First-principles data

compound & case & functional & remark & result \\
\hline
BH3* on Cu(111) & - & rev-vdW-DF2 & - & zero-point energy change on adsorption 0.04 eV; net Bader charge on the adsorbate -0.35 e; work function change on adsorption (one adsorbate per 0.9 nm²) -0.01 eV; highest harmonic wavenumber of the adsorbate 2225 cm-1 \\
CH3NC(CH3)NCH2 on Al/Rh-terminated RhAl(110) & - & rev-vdW-DF2 & - & zero-point energy change on adsorption 0.06 eV; net Bader charge on the adsorbate -1.01 e; work function change on adsorption (one adsorbate per 1.01 nm²) -1.26 eV; highest harmonic wavenumber of the adsorbate 3067 cm-1 \\
SiBr2* on Mo(110) & - & rev-vdW-DF2 & some starts fell apart, so it may be short-lived & zero-point energy change on adsorption 0.02 eV; net Bader charge on the adsorbate -0.59 e; work function change on adsorption (one adsorbate per 1.12 nm²) 0.13 eV; highest harmonic wavenumber of the adsorbate 359 cm-1 \\
RuO2 adsorbed on Ru(0001) & - & rev-vdW-DF2 & - & zero-point energy change on adsorption 0.04 eV; net Bader charge on the adsorbate -1.21 e; work function change on adsorption (one adsorbate per 1.02 nm²) -0.19 eV; highest harmonic wavenumber of the adsorbate 498 cm-1 \\
BH2F* on Rh(111) & - & rev-vdW-DF2 & some starts fell apart, so it may be short-lived & zero-point energy change on adsorption 0.02 eV; net Bader charge on the adsorbate -0.02 e; work function change on adsorption (one adsorbate per 1.01 nm²) -0.27 eV; highest harmonic wavenumber of the adsorbate 2613 cm-1 \\
C2H4 on the Mo/Si-terminated (110) surface of tetragonal MoSi2 & - & rev-vdW-DF2 & - & zero-point energy change on adsorption 0.01 eV; net Bader charge on the adsorbate -1.30 e; work function change on adsorption (one adsorbate per 1.25 nm²) -0.29 eV; highest harmonic wavenumber of the adsorbate 2924 cm-1 \\
AlCl adsorbed on θ-CuAl2(001) with Al termination & - & rev-vdW-DF2 & - & zero-point energy change on adsorption 0.03 eV; net Bader charge on the adsorbate -0.38 e; work function change on adsorption (one adsorbate per 1.46 nm²) 0.21 eV; highest harmonic wavenumber of the adsorbate 289 cm-1 \\
chd adsorbed on Si/Ti-terminated C54-TiSi2(131) (axes a < b < c) & chd: 1,3-cyclohexadiene & rev-vdW-DF2 & - & zero-point energy change on adsorption 0 eV; net Bader charge on the adsorbate -1.08 e; work function change on adsorption (one adsorbate per 1.11 nm²) -0.36 eV; highest harmonic wavenumber of the adsorbate 3075 cm-1 \\
surface-bound C2H2 on aluminum-terminated Al3Ti(110) & - & rev-vdW-DF2 & - & zero-point energy change on adsorption 0.06 eV; net Bader charge on the adsorbate -2.46 e; work function change on adsorption (one adsorbate per 1.4 nm²) -0.21 eV; highest harmonic wavenumber of the adsorbate 2964 cm-1 \\
Al(CH3)2Cl adsorbed on Ni(111) & - & rev-vdW-DF2 & a bond is so stretched that an adsorbate may be little more than its pieces; a pose with a barely broken bond is lower; some starts fell apart, so it may be short-lived & zero-point energy change on adsorption -0.01 eV; net Bader charge on the adsorbate 0.34 e; work function change on adsorption (one adsorbate per 0.85 nm²) -0.61 eV; highest harmonic wavenumber of the adsorbate 3022 cm-1 \\
HCN adsorbed on Ir(111) & - & rev-vdW-DF2 & - & zero-point energy change on adsorption 0.06 eV; net Bader charge on the adsorbate -0.51 e; work function change on adsorption (one adsorbate per 1.03 nm²) -0.22 eV; highest harmonic wavenumber of the adsorbate 3006 cm-1 \\
Ni(CO)4 adsorbed on the NiSi (010) facet terminated by nickel and silicon (b axis shortest, c axis longest) & - & rev-vdW-DF2 & - & zero-point energy change on adsorption -0.03 eV; net Bader charge on the adsorbate -2.24 e; work function change on adsorption (one adsorbate per 1.16 nm²) 0.24 eV; highest harmonic wavenumber of the adsorbate 2065 cm-1 \\
RhH(PF3)4/RhSi(011) (MnP-type, Si-terminated, axes b < a < c) & - & rev-vdW-DF2 & - & zero-point energy change on adsorption -0.03 eV; net Bader charge on the adsorbate -0.17 e; work function change on adsorption (one adsorbate per 1.58 nm²) -0.16 eV; highest harmonic wavenumber of the adsorbate 1507 cm-1 \\
CH3CH2CH2CH3 on Al/Sc-terminated Al3Sc(111) & - & rev-vdW-DF2 & - & zero-point energy change on adsorption 0 eV; net Bader charge on the adsorbate -0.10 e; work function change on adsorption (one adsorbate per 1.16 nm²) -0.32 eV; highest harmonic wavenumber of the adsorbate 3012 cm-1 \\
H2O adsorbed on W(110) & - & rev-vdW-DF2 & - & zero-point energy change on adsorption 0.07 eV; net Bader charge on the adsorbate -0.01 e; work function change on adsorption (one adsorbate per 1.14 nm²) -0.51 eV; highest harmonic wavenumber of the adsorbate 3601 cm-1 \\
SiBr2I2 adsorbed on Si-terminated HfSi(210) (axes b < c < a) & - & rev-vdW-DF2 & an adsorbate has partly split; some starts fell apart, so it may be short-lived & zero-point energy change on adsorption -0.03 eV; net Bader charge on the adsorbate -1.50 e; work function change on adsorption (one adsorbate per 1.07 nm²) 0.42 eV; highest harmonic wavenumber of the adsorbate 257 cm-1 \\
Al(CH3)2Cl adsorbed on Al/Co-terminated CoAl(110) & - & rev-vdW-DF2 & some starts fell apart, so it may be short-lived & zero-point energy change on adsorption 0.01 eV; net Bader charge on the adsorbate -0.03 e; work function change on adsorption (one adsorbate per 0.91 nm²) 0.11 eV; highest harmonic wavenumber of the adsorbate 2990 cm-1 \\
surface-bound SiH3Cl on silicon-terminated Mo5Si3(110) & - & rev-vdW-DF2 & - & zero-point energy change on adsorption -0.01 eV; net Bader charge on the adsorbate -0.40 e; work function change on adsorption (one adsorbate per 1.01 nm²) 0.08 eV; highest harmonic wavenumber of the adsorbate 2142 cm-1 \\
Pt(MeCp)(CH3)3 adsorbed on Si-terminated PtSi(011) (axes b < a < c) & - & rev-vdW-DF2 & - & zero-point energy change on adsorption 0.02 eV; net Bader charge on the adsorbate 0.04 e; work function change on adsorption (one adsorbate per 1.58 nm²) -1.12 eV; highest harmonic wavenumber of the adsorbate 3139 cm-1 \\
surface-bound SiI3N(CH3)2 on silicon-terminated TaSi2(10-12) & - & rev-vdW-DF2 & - & zero-point energy change on adsorption 0.02 eV; net Bader charge on the adsorbate 0.01 e; work function change on adsorption (one adsorbate per 1.53 nm²) -0.67 eV; highest harmonic wavenumber of the adsorbate 3026 cm-1 \\
SiH2Br2 adsorbed on Si-terminated Mo3Si(110) & - & rev-vdW-DF2 & some starts fell apart, so it may be short-lived & zero-point energy change on adsorption -0.02 eV; net Bader charge on the adsorbate -0.50 e; work function change on adsorption (one adsorbate per 1.35 nm²) 0.28 eV; highest harmonic wavenumber of the adsorbate 1511 cm-1 \\
IrCp(CO)2 adsorbed on Al/Ir-terminated IrAl(110) & - & rev-vdW-DF2 & - & zero-point energy change on adsorption 0 eV; net Bader charge on the adsorbate -0.63 e; work function change on adsorption (one adsorbate per 1.79 nm²) -0.53 eV; highest harmonic wavenumber of the adsorbate 3161 cm-1 \\
SiCl3N(C(CH3)(NCH3))(CH3) on Co/Si-terminated CoSi(100) & - & rev-vdW-DF2 & a lower, chelated state may have been missed & zero-point energy change on adsorption 0.04 eV; net Bader charge on the adsorbate -0.03 e; work function change on adsorption (one adsorbate per 1.56 nm²) -0.92 eV; highest harmonic wavenumber of the adsorbate 3055 cm-1 \\
Al(N(CH3)2)2(EtCp) adsorbed on Al/Ni-terminated NiAl(110) & - & rev-vdW-DF2 & - & zero-point energy change on adsorption 0.06 eV; net Bader charge on the adsorbate -0.34 e; work function change on adsorption (one adsorbate per 1.64 nm²) -0.77 eV; highest harmonic wavenumber of the adsorbate 3151 cm-1 \\